crystal & case & theory & remark & Bader charge of Rh [e] & net spin moment [μB] \\
\hline
amorphous TeO$_2$ with one added Rh atom & q = -1, average of the lowest-energy sites of the cells & r²SCAN & a learned potential made the glass & 0.51 & 0.0 \\